Calculated properties

crystal	space group	system	functional	remark	result
(010) TiMo3 surface	#11	film 4.4 angstroms in thickness	GGA-PBEsol	-	mean density of states in a window of roughly ±0.2 eV centred on E_F 1.457 states/eV per atom
Ca2MgIn3Zn8	P-4m2	-	r2SCAN meta-GGA	doubtful	mean density of states in a window of roughly ±0.4 eV centred on E_F 0.356 states/eV per atom
Mo5S7SeTe2	-	I substituting for Te (site 2 of 2) in a sheet, 25% I	r2SCAN meta-GGA	-	height difference Δz between the highest and lowest atoms 4.179 Å; mean dopant-site bond length (CN = 3) 2.865 Å; ΔA_atom/A_atom 0.330 %
(001) AuInTe2 surface	#121	film 13.8 angstroms in thickness	r2SCAN+SOC	-	CBM depth below vacuum 4.2 eV